| formula | space group | method | result |
|---|---|---|---|
| Ba2Pd4InSn3 | P-4m2, #115 | DFT (r2SCAN) | 5p orbital population per Ba atom (occupied states) 6.0; occupied Ba 5p band center relative to the Fermi level -13.50 eV; 4d orbital population per Pd atom (occupied states) 9.4; occupied Pd 4d band center relative to the Fermi level -3.08 eV; 5s orbital population per In atom (occupied states) 1.4; occupied In 5s band center relative to the Fermi level -5.38 eV |
| Ba3YTi2O8 | P-1, #2 | r²SCAN+U | 2p orbital population per O atom (occupied states) 5.0; O 2p-band center vs. VBM (occupied states) -4.55 eV |
| Sc2CuGa2 | C2/m | DFT (r2SCAN) | 3d orbital population per Sc atom (occupied states) 1.8; occupied Sc 3d band center relative to the Fermi level -1.66 eV; 3d orbital population per Cu atom (occupied states) 9.7; occupied Cu 3d band center relative to the Fermi level -3.47 eV; 4s orbital population per Ga atom (occupied states) 1.2; occupied Ga 4s band center relative to the Fermi level -6.59 eV |
| RbAcSiTe4 | P21/m, #11 | r²SCAN+rVV10 | 4p orbital population per Rb atom (occupied states) 6.0; Rb 4p-band center vs. VBM (occupied states) -11.24 eV; 6d orbital population per Ac atom (occupied states) 1.8; 5f orbital population per Ac atom (occupied states) 0.4; Ac 5f-band center vs. VBM (occupied states) -2.94 eV; 3p orbital population per Si atom (occupied states) 2.5 |
| V3WRu2 | P4/mmm | DFT (r2SCAN) | 3d orbital population per V atom (occupied states) 3.8; occupied V 3d band center relative to the Fermi level -2.57 eV; 5d orbital population per W atom (occupied states) 5.1; occupied W 5d band center relative to the Fermi level -2.78 eV; 4d orbital population per Ru atom (occupied states) 7.3; occupied Ru 4d band center relative to the Fermi level -3.47 eV |
| Y2Au4Zn3Al | P-4m2 | DFT (r2SCAN) | 3p orbital population per Al atom (occupied states) 2.8; occupied Al 3p band center relative to the Fermi level -3.21 eV |
| Ta2V3B2 | C2/m, #12 | DFT (r2SCAN) | 5d orbital population per Ta atom (occupied states) 3.9; occupied Ta 5d band center relative to the Fermi level -2.46 eV; 3d orbital population per V atom (occupied states) 3.9; occupied V 3d band center relative to the Fermi level -1.55 eV; 2p orbital population per B atom (occupied states) 2.7; occupied B 2p band center relative to the Fermi level -3.58 eV |
| RaYbSi4N7 | P63mc, #186 | DFT (r2SCAN) | 2p orbital population per N atom (occupied states) 4.5; N 2p-band center vs. VBM (occupied states) -3.19 eV |
| Ta3Mn | P4/mmm, #123 | DFT (r2SCAN) | 5d orbital population per Ta atom (occupied states) 4.0; occupied Ta 5d band center relative to the Fermi level -2.19 eV; 3d orbital population per Mn atom (occupied states) 5.9; occupied Mn 3d band center relative to the Fermi level -1.71 eV |
| Bi6GaNb3O18 | P1 | DFT (r2SCAN) | 6s orbital population per Bi atom (occupied states) 1.8; Bi 6s-band center vs. VBM (occupied states) -7.91 eV; 6p orbital population per Bi atom (occupied states) 1.3; Bi 6p-band center vs. VBM (occupied states) -3.38 eV; 4s orbital population per Ga atom (occupied states) 0.5; Ga 4s-band center vs. VBM (occupied states) -5.78 eV |
| La2CoNi3Si4 | P-4m2, #115 | DFT (r2SCAN) | 5d orbital population per La atom (occupied states) 2.4; occupied La 5d band center relative to the Fermi level -2.81 eV; 4f orbital population per La atom (occupied states) 0.2; occupied La 4f band center relative to the Fermi level -2.12 eV; 3d orbital population per Co atom (occupied states) 7.9; occupied Co 3d band center relative to the Fermi level -2.15 eV |
| Pd3Bi2Sb2 | C2/m, #12 | DFT (r2SCAN) | 4d orbital population per Pd atom (occupied states) 9.3; occupied Pd 4d band center relative to the Fermi level -3.43 eV; 6s orbital population per Bi atom (occupied states) 1.8; occupied Bi 6s band center relative to the Fermi level -11.10 eV; 6p orbital population per Bi atom (occupied states) 3.1; occupied Bi 6p band center relative to the Fermi level -3.22 eV |
| SrSc4Cu5 | P4/mmm, #123 | DFT (r2SCAN) | 3d orbital population per Sc atom (occupied states) 2.0; occupied Sc 3d band center relative to the Fermi level -1.85 eV; 3d orbital population per Cu atom (occupied states) 9.7; occupied Cu 3d band center relative to the Fermi level -3.26 eV |
| Pd9Sn2Sb | P4/mmm | DFT (r2SCAN) | 5s orbital population per Sb atom (occupied states) 1.6; occupied Sb 5s band center relative to the Fermi level -10.15 eV; 5p orbital population per Sb atom (occupied states) 3.0; occupied Sb 5p band center relative to the Fermi level -5.13 eV |
| Ta4Nb2Zn3C3 | C2/c, #15 | DFT (r2SCAN) | 2p orbital population per C atom (occupied states) 3.3; occupied C 2p band center relative to the Fermi level -4.95 eV |
| Au3Ga | Cmcm | DFT (r2SCAN) | 5d orbital population per Au atom (occupied states) 9.7; occupied Au 5d band center relative to the Fermi level -4.74 eV; 4s orbital population per Ga atom (occupied states) 1.4; occupied Ga 4s band center relative to the Fermi level -6.98 eV; 4p orbital population per Ga atom (occupied states) 2.4; occupied Ga 4p band center relative to the Fermi level -4.35 eV |
| Tl2WI2Cl4 | C2/m, #12 | r²SCAN+U+rVV10 | 3p orbital population per Cl atom (occupied states) 5.4; Cl 3p-band center vs. VBM (occupied states) -3.04 eV |
| Rb2TeCl2F4 | I4/mmm, #139 | r²SCAN+rVV10 | 4p orbital population per Rb atom (occupied states) 6.0; Rb 4p-band center vs. VBM (occupied states) -9.13 eV; 5s orbital population per Te atom (occupied states) 1.8; Te 5s-band center vs. VBM (occupied states) -8.61 eV; 5p orbital population per Te atom (occupied states) 1.6; Te 5p-band center vs. VBM (occupied states) -5.72 eV |
| LaYRh4Ge4 | P4/mmm, #123 | DFT (r2SCAN) | 5d orbital population per La atom (occupied states) 2.1; occupied La 5d band center relative to the Fermi level -2.95 eV; 4f orbital population per La atom (occupied states) 0.2; occupied La 4f band center relative to the Fermi level -2.14 eV; 4d orbital population per Y atom (occupied states) 2.0; occupied Y 4d band center relative to the Fermi level -2.79 eV |
| SrCaBiI | R-3m, #166 | r²SCAN+rVV10 | 6s orbital population per Bi atom (occupied states) 1.8; Bi 6s-band center vs. VBM (occupied states) -9.23 eV; 6p orbital population per Bi atom (occupied states) 5.0; Bi 6p-band center vs. VBM (occupied states) -0.55 eV; 5p orbital population per I atom (occupied states) 5.7; I 5p-band center vs. VBM (occupied states) -2.54 eV |
| WNi3Pd2 | Cmmm, #65 | DFT (r2SCAN) | 5d orbital population per W atom (occupied states) 4.9; occupied W 5d band center relative to the Fermi level -3.74 eV; 3d orbital population per Ni atom (occupied states) 8.8; occupied Ni 3d band center relative to the Fermi level -1.99 eV; 4d orbital population per Pd atom (occupied states) 9.2; occupied Pd 4d band center relative to the Fermi level -3.72 eV |
| Cu2SbBr6 | C2/m, #12 | r²SCAN+U+rVV10 | 3d orbital population per Cu atom (occupied states) 9.7; occupied Cu 3d band center relative to the Fermi level -2.34 eV; 5s orbital population per Sb atom (occupied states) 1.9; occupied Sb 5s band center relative to the Fermi level -7.96 eV; 5p orbital population per Sb atom (occupied states) 2.2; 4p orbital population per Br atom (occupied states) 5.4 |
| Sc6Zn2Al | Immm, #71 | DFT (r2SCAN) | 3d orbital population per Sc atom (occupied states) 1.9; occupied Sc 3d band center relative to the Fermi level -1.11 eV; 3d orbital population per Zn atom (occupied states) 9.9; occupied Zn 3d band center relative to the Fermi level -7.31 eV; 3p orbital population per Al atom (occupied states) 3.0; occupied Al 3p band center relative to the Fermi level -1.92 eV |
| CsGaAl2I8 | R-3, #148 | r²SCAN+rVV10 | 5p orbital population per I atom (occupied states) 5.3; I 5p-band center vs. VBM (occupied states) -1.75 eV |